transition-state theory on r2SCAN+rVV10 predicts that H2O adsorbed on a full inhibitor layer of pivalic acid (bound by tBuCOOH → C5H9O2* + ½ H2; 3.8 per nm²) on bare Ru(0001) slab (1.57 nm² cell, gas at 10 Pa) (remark: this method missed its lab check on layers' densities and losses) has a log10 of the equilibrium fractional coverage by the intact molecule, ignoring reactions (250 °C) of -2.5.
transition-state theory on rev-vdW-DF2//r2SCAN+rVV10 predicts that tris(tert-butoxy)(hydroxy)silane adsorbed on a full inhibitor layer of butanethiol (bound by BuSH → C4H9S* + ½ H2; 6.1 per nm²) on bare Cu(111) (1.48 nm² cell, gas at 10 Pa) (remark: not checked against measurements; with estimated vibrations) has a log10 of the equilibrium fractional coverage by the intact molecule, ignoring reactions (250 °C) of -11.6.
transition-state theory on rev-vdW-DF2//r2SCAN+rVV10 gives dicobalt hexacarbonyl tert-butylacetylene adsorbed on a full inhibitor layer of butanethiol (bound by BuSH → C4H9S* + ½ H2; 5.6 per nm²), less one molecule per cell, on clean TiN (100) facet (1.78 nm² cell, gas at 10 Pa) (remark: not checked against measurements; its electronic state is in doubt; the reference layer relaxed to a lower form; with estimated vibrations) a log10 of the equilibrium fractional coverage by the intact molecule, ignoring reactions (250 °C) of -11.3.
transition-state theory on optB88-vdW//r2SCAN+rVV10 predicts that hydridodimethylaluminium adsorbed on amorphous SiO2 film surface with an areal OH density of 4.1/nm² (1.45 nm² cell, gas at 10 Pa) (remark: not checked against measurements; one patch of a glass that a learned potential made; the slab has a lower form) has a log10 of the equilibrium fractional coverage by the intact molecule, ignoring reactions (250 °C) of -2.1.
transition-state theory on ωB97M-V//r2SCAN+rVV10 predicts that bis(ethylcyclopentadienyl)ruthenium adsorbed on hydroxylated m-HfO2(-111) (2.3 terminal OH/nm², 2.3 bridging OH/nm²) (1.31 nm² cell, gas at 10 Pa) (remark: not checked against measurements) has a log10 of the equilibrium fractional coverage by the intact molecule, ignoring reactions (250 °C) of -3.1.
transition-state theory on r2SCAN+rVV10 predicts that MoF6 adsorbed on a full inhibitor layer of butanal (bound by butanal → C4H7O* + ½ H2; 4.0 per nm²), less one molecule per cell, on bare W(110) (1.48 nm² cell, gas at 10 Pa) (remark: not checked against measurements; with estimated vibrations) has a log10 of the equilibrium fractional coverage by the intact molecule, ignoring reactions (400 °C) of 0.0.